Calculated properties

r2SCAN+rVV10 gives the etch step (*O)2SiF2 + HF(g) + H2O(g) → (*O)SiF3 + *OH + H2O(g) (HF breaking the Si-O back bond, with H2O as the proton's relay) on α-quartz SiO2(0001) surface with 9.7 F atoms/nm² (1.44 nm² cell) (remark: the saddle may be that of another motion) a μ⊥(TS) − μ⊥(initial surface) per cell, positive toward the vacuum of 0.37 e Å.
r2SCAN+rVV10 predicts that the reaction O-H* + Ta(NMe2)5 → O-Ta(NMe2)4* + HNMe2 (first ligand exchange) on 2×1-reconstructed silicon (100) surface with each dimer capped by one OH and one H, every OH at the same end along the row (1.18 nm² cell) has a change in the slab's outward dipole per supercell on going from the initial surface to the saddle point of 0.41 e Å, a Hirshfeld charge on the reacting O atom in the transition state of -0.28 e, a Hirshfeld charge on the reacting H atom in the transition state of 0.09 e, a Hirshfeld charge on the reacting Ta atom in the transition state of 0.95 e, a Hirshfeld charge on the reacting N atom in the transition state of -0.20 e and a change in outward dipole moment per cell from the pre-reaction to the post-reaction surface (any gaseous product removed) of 0.35 e Å.
r2SCAN+rVV10 predicts that the etch step (*Ge)(*Si)(*SiH)Ge(OH) + H2O(g) + H2O(g) → (*Ge)(*Si)Ge(OH)2 + *SiH2 + H2O(g) (H2O breaking the Ge-Si dimer bond, with a second H2O as the proton's relay) on H-terminated Si0.5Ge0.5(100)-(2×1) with one H per dimer atom (at the Ge that starts bonded to O at 1.81, Si at 2.40, Si at 2.48 and Ge at 2.45 Å, whose 2.48 Å bond breaks, 1.22 nm² cell) (remark: one random arrangement of the alloy) has a change in outward dipole moment per cell after the reaction step and removal of any gaseous product, relative to the surface before the step of 0.08 e Å.